Q: What does r²SCAN give for Mg2Ni3Rh [P6_3/mmc]?
A: The resistivity times mean free path along worst axis is 36.2 ×10⁻¹⁶ Ω m² and the spin polarisation of current is 14 %.

Task: estimate the r²SCAN result for LaHfB4 [P6/mmm].
Answer: electrons per atom (filled shells, B 2p) 2.4 and band centre from the Fermi level (filled shells, B 2p) -3.67 eV

Task: estimate the r²SCAN result for Ti4PN2S [P-6m2].
Answer: volume 12.1 Å³ per atom

Q: What does r²SCAN+rVV10 give for Rb3Tl3CdBr8 [R-3m]?
A: The mean electron mass is 0.91 electron masses.

Task: estimate the r²SCAN result for NaPdGaO4 [Imma].
Answer: quadrupole coupling size (Ga) 23.1 MHz and highest NQR line (Ga) 13.2 MHz

Q: What does r²SCAN give for SrNiPtGa2 [P4/nmm]?
A: The permittivity at 633 nm (ε1) is -10 and the permittivity at 633 nm (ε2) is 15.

Task: estimate the r²SCAN result for the 237Np Mössbauer effect in Li2CdNpF8 [I-4].
Answer: isomer shift against NpAl2 (Np) -6 mm/s

Task: estimate the HSE result for Ta4SiSe8 [F-43m].
Answer: computed band gap 0.00 eV